Calculated properties

Crystal	Space group	System	Method	Result
MgAgSn	I4/mmm	Cu substituting for Ag, 1 in 10	HSE06 hybrid DFT	density of states within about 0.4 eV of the Fermi energy 0.318 states/eV per atom
δ′-Ti2N	I41/amd, #141	Y_Ti, 1 out of 20	vdW-DF2	density of states within about 0.4 eV of the Fermi energy 0.580 states/eV per atom
tetragonal AlRh7Ni6Ag2	I-42m, #121	-	r2SCAN meta-GGA	density of states within about 0.4 eV of the Fermi energy 1.216 states/eV per atom
Sn2Ge7C3	Cm	-	HSE06 hybrid DFT	density of states within about 0.4 eV of the Fermi energy 0.030 states/eV per atom
Ti3Ta2Al2C3	R3m	Zn substituting for Al (next to 6 Al, 3 Ta and 3 Ti), 1 in 8	DFT (PBEsol)	density of states within about 0.4 eV of the Fermi energy 0.350 states/eV per atom
orthorhombic Nb6WIr	Amm2, #38	Sn_Nb (site 1 of 4), 1 out of 24	DFT-LDA	density of states within about 0.4 eV of the Fermi energy 0.693 states/eV per atom
orthorhombic Pt13Ni3	Amm2, #38	Co_Ni (next to 2 Ni and 10 Pt), 1 out of 6	BEEF-vdW	density of states within about 0.4 eV of the Fermi energy 1.381 states/eV per atom; electron spin polarization in an energy window around E_F -27.99 %; net spin magnetization integrated over the cell 13.6 Bohr magnetons; largest local magnetic moment (spin contribution) 2.090 Bohr magnetons
monoclinic Au7Al5	C2/m, #12	Ag_Au (next to 4 Al and 9 Au), 1 out of 21	r2SCAN meta-GGA	density of states within about 0.4 eV of the Fermi energy 0.257 states/eV per atom
In3B3P5As	P3m1	Ga substituting for B (next to 3 As and 1 P), 1 in 9	r2SCAN-L	density of states within about 0.4 eV of the Fermi energy 0.077 states/eV per atom
cubic TiPdNi4	F-43m, #216	Ti_Pd×, supercell of 24 atoms	DFT-LDA	density of states within about 0.4 eV of the Fermi energy 0.980 states/eV per atom
HfV8Mo3	P3m1	neutral V vacancy (site 1 of 4), 36-atom cell	HSE06 hybrid DFT	density of states within about 0.4 eV of the Fermi energy 0.573 states/eV per atom
A15 V3Sn	-	Mo_V, doped with 8.33% molybdenum	DFT (PBEsol)	density of states within about 0.4 eV of the Fermi energy 1.263 states/eV per atom